DFT-r2SCAN predicts that amorphous Sc0.6Y0.4O1.5 on 4H-SiC (remark: a learned potential made the glass) has an insulator density of 4.289 g/cm³ and an insulator's optical permittivity of 4.027.
HSE06 with r²SCAN's spin-orbit shift predicts that 1L-PtSeS/1L-WSeS has a calculated lower sheet's gap of 1.904 eV and a calculated upper sheet's gap of 2.111 eV.
a dielectric-dependent hybrid + spin-orbit coupling predicts that the NaTa0.25Sb0.75O3/AgNbO3 heterojunction grown on NaTa0.25Sb0.75O3(001) (remark: this method failed a lab check: barrier for electrons) has an electron barrier from the first layer into the second of -0.891 eV.
r²SCAN+rVV10 predicts that P4132 Nb3Al2C(100) on Cmcm CrB(010) has a work of separation of 4.41 J/m², a shortest distance across of 1.99 Å and a contact potential of -0.21 eV.
r²SCAN+rVV10 gives P42/nmc ZrO2(101) on Pmn21 Cu3AsS4(010) a work of separation of 0.78 J/m², a shortest distance across of 2.01 Å and an interface dipole of -0.34 eV.
r²SCAN+rVV10 gives P63/mmc Ti(0001) on Cmcm AgCuS(001) (remark: this method failed a lab check: work of separation) a work of separation of 3.71 J/m².
r²SCAN with HSE06 band edges gives Sc3Si5 on Si(111), with segregated N (remark: this method failed its lab check) an electron barrier of 0.21 eV and a hole barrier of 0.91 eV.
DFT-HSE06 predicts that P substituting for Si at the Si(001)/SiO2 interface (abrupt model) (1.69·10¹⁴ at./cm²) (remark: includes band bending; an idealized interface; this method failed its lab check) has a potential step from the dopant (rise of SiO2's bands against Si's) of -0.67 eV.
a dielectric-dependent hybrid + spin-orbit coupling predicts that the β-(Al0.375Ga0.625)2O3/β-AlGaO3 heterojunction grown on β-Ga2O3(010) (remark: this method failed a lab check: barrier for holes) has a hole barrier from the first layer into the second of 0.017 eV.
r²SCAN+rVV10 predicts that α-Ta(100) on a wurtz-stannite Cu2MgSiSe4(010) substrate (remark: this method failed a lab check: work of separation) has a work of separation of 2.38 J/m².
r²SCAN+rVV10 predicts that orthorhombic BaAu2P4(011) on a hexagonal InGaO3(10-10) substrate has a work of separation of 0.96 J/m², a shortest distance across of 1.63 Å and an interface dipole of 0.61 eV.
r²SCAN+rVV10 predicts that hexagonal C(0001) on a D88 Ti5Si3(0001) substrate has a work of separation of 1.37 J/m², a shortest distance across of 2.39 Å and a contact potential of 1.46 eV.
r²SCAN+rVV10 predicts that cubic LuPd(111) on a tetragonal CdAs2(100) substrate has a shortest distance across of 2.65 Å and an interface dipole of -1.14 eV.
a dielectric-dependent hybrid + spin-orbit coupling gives β-Al0.5Ga1.5O3/β-Al1.25In0.25Ga0.5O3 on β-Ga2O3(001) an electron barrier from the first layer into the second of 0.285 eV, a calculated first layer's gap of 5.391 eV and a calculated second layer's gap of 5.923 eV.
r²SCAN+rVV10 gives BaO(110) with a Sn(100) overlayer a spacing of 2.66 Å.
dielectric-dependent PBE0 predicts that a Ta0.7La0.3O2.2 gate dielectric on monolayer WSe2 (remark: a learned potential made the glass; this method failed its lab check) has a calculated insulator gap of 5.727 eV.